DFT-PBEsol gives SnSi3 in No. 42 (biaxial ε∥ = -1.5%, (010) plane) a lattice parameter a of 3.961 Å, a b-axis length of 9.743 Å, a c of 10.01 Å, a D_calc of 3.490 g/cm³, a nearest-neighbor distance averaged over all atoms of 2.404 Å and a distance from tin to the closest atom in its first coordination shell of 2.526 Å.
mBJ gives cubic PbTiO3 in No. 221 a hole effective mass (harmonic mean over directions) of 0.516 m0.